Co2CrMo4W5 (space group C2/m) / DFT (PBEsol) / Debye temperature from elastic constants: 350.2 K
CoFe4Ni3 (space group P4mm) / MEAM (force field) (remark: without LO-TO splitting) / highest phonon wavenumber at q = 0 (without LO–TO splitting): 288 cm^-1
HfSnSeTe3 (space group Pm) / r2SCAN meta-GGA / density of states within about 0.2 eV of the Fermi energy: 0.223 states/eV per atom
C3Sn2 (space group Imma) / r2SCAN+D3(BJ) / mass density: 4.693 g/cm3 / mean NN distance: 1.944 Å / unit-cell parameter a: 2.656 Å / unit-cell parameter b: 29.86 Å / unit cell dimension c: 4.881 Å / mean distance between the Sn site and its first-shell neighbors: 2.656 Å
BaO (space group P63mc) / r2SCAN+rVV10 / average volume per atom: 23.9 Å3/atom
Al4Fe3Ru (space group P4/mmm) / PET-OMat-S (machine-learned potential) / modulus of rigidity (Hill average): 74.94 GPa / Hill-averaged Young's modulus: 195.2 GPa / C11: 213.6 GPa / C12: 116.0 GPa / C13: 153.7 GPa / C33: 223.4 GPa
Bi-IV (space group Cmce) / HSE06 hybrid DFT / density of states within about 0.2 eV of the Fermi energy: 0.458 states/eV per atom
Rh5Ti2Zn (space group I4/mmm) / PET-OMAD-S (machine-learned potential) / bulk modulus: 214 GPa